Simulation summary

Within optPBE-vdW, the (110) surface of ZrW2MoN2 [P4mm] (4.3 Å film) (remark: doubtful: it includes the strain energy of another functional's geometry) is found to have a surface energy of 1.78 J/m2. Within DFT (PBEsol), a neutral B vacancy in Ir3B2 [Fdd2] (30-atom cell, Ir-rich) is found to have a formation energy of 1.53 eV. Within r2SCAN+SOC, a neutral Mg vacancy in Ba3MgAg3 [P-1] (28-atom cell) is found to have a density of states within about 0.4 eV of the Fermi level of 0.681 states/eV per atom. Al substituting for Ga in Zr4ZnGa [I422] (1 in 4) was studied in DFT (r2SCAN), where its lattice constant a equals 6.952 Å, its lattice constant c equals 5.015 Å, its mean distance from the doped site to its 2 nearest neighbours equals 2.507 Å and its change in volume per atom equals 0.347 %. Within MACE-MPA-0 (machine-learned potential), a neutral Sc-on-Y antisite in Y2Sc2O [P4/mmm, no. 123] (30-atom cell, from the pure elements) (remark: doubtful: it relaxed to a cell whose proportions differ from the given one's by over 8%) is found to have a formation energy of 0.19 eV. Within DFT-LDA, Pb at the Bi position in BiTeSe4 [P-1, no. 2] (1 in 6) (remark: doubtful: it includes the strain energy of another functional's geometry) is found to have a substitution energy of 0.08 eV. The (110) surface of La2Ni3 [Cmce] (8.8 Å film) was studied in DFT (PBEsol), where its density of states within about 0.2 eV of the Fermi level equals 0.991 states/eV per atom. Within EAM (force field), the (010) surface of Zr4Co [Ibam] (12.6 Å film) is found to have a surface energy of 1.38 J/m2.